Computed values

HSE06 run on MgSc₂RuC (P4/mmm), V_Sc⁰ defect, 30-atom cell, from the pure elements (remark: doubtful: it includes the strain energy of another functional's geometry) finished: defect formation enthalpy ΔH_f = 3.25 eV
MACE-MPA-0 (machine-learned potential) run on ScPd5S (P4/mmm), neutral Sc vacancy, 28-atom cell, from the pure elements finished: defect formation enthalpy ΔH_f = 4.49 eV
HSE06+D3(BJ) run on HfTi₄Te₁₀ (P-3m1), Ti_Te⁰ defect (site 4 of 5), 45-atom cell, from the pure elements (remark: doubtful: it includes the strain energy of another functional's geometry) finished: defect formation enthalpy ΔH_f = 4.32 eV
HSE06 run on UFe3B2 (P6/mmm), neutral B vacancy, 36-atom cell, from the pure elements (remark: doubtful: it includes the strain energy of another functional's geometry) finished: defect formation enthalpy ΔH_f = 3.88 eV
HSE06 run on CaPdIn₅ (P4/mmm), V_In⁰ defect (12-fold site), 28-atom cell, from the pure elements (remark: doubtful: it includes the strain energy of another functional's geometry) finished: defect formation enthalpy ΔH_f = 1.00 eV
r2SCAN run on Ba2RhNi (R3m), neutral Ba vacancy (site 1 of 2), 28-atom cell, from the pure elements finished: defect formation enthalpy ΔH_f = 2.57 eV
PBEsol run on Ti3Ga (Pm-3n), neutral Ga-on-Ti antisite, 32-atom cell, Ga-rich finished: defect formation enthalpy ΔH_f = -0.46 eV
MS2 run on Pb₃SnSSe₃ (Pmm2), Sᵢ⁰ defect, 32-atom cell, from the pure elements (remark: doubtful: it includes the strain energy of another functional's geometry) finished: defect formation enthalpy ΔH_f = 0.90 eV
r2SCAN run on In6AlP2As5 (Cm), neutral In-on-P antisite (next to 4 In), 42-atom cell, from the pure elements finished: defect formation enthalpy ΔH_f = 2.55 eV
PET-OMAD-S (machine-learned potential) run on Mg₁₄AgIn (P4/mmm), V_Mg⁰ defect (site 2 of 5), 32-atom cell, from the pure elements finished: defect formation enthalpy ΔH_f = 0.84 eV
PBEsol run on In₂STe₂ (Fdd2), In_Te⁰ defect, 30-atom cell, from the pure elements (remark: doubtful) finished: defect formation enthalpy ΔH_f = 1.33 eV
HSE06 run on Sc₅Ge₃ (Fmmm), Hᵢ⁰ defect, 32-atom cell, Ge-rich (remark: doubtful: it includes the strain energy of another functional's geometry) finished: defect formation enthalpy ΔH_f = -1.02 eV
PET-OMat-S (machine-learned potential) run on PbSe (lead(II) selenide) (P-3m1), Se_Pb⁰ defect, 36-atom cell, Pb-rich (remark: doubtful: the cell's symmetry or starting geometry may have kept it from a lower structure) finished: defect formation enthalpy ΔH_f = 3.88 eV
r2SCAN run on TiWRu₃Co₃ (P4mm), V_Co⁰ defect (next to 4 Co, 4 Ru and 4 W), 32-atom cell, from the pure elements finished: defect formation enthalpy ΔH_f = 2.06 eV
r²SCAN+D3(BJ)-ATM run on Cs₃CdCl₅ (I4/mcm), V_Cd⁰ defect, 36-atom cell, from the pure elements finished: defect formation enthalpy ΔH_f = 5.39 eV
HSE06 run on WIrRh₂ (Amm2), Rh_W⁰ defect (site 1 of 2), 32-atom cell, from the pure elements (remark: doubtful: it includes the strain energy of another functional's geometry) finished: defect formation enthalpy ΔH_f = 1.88 eV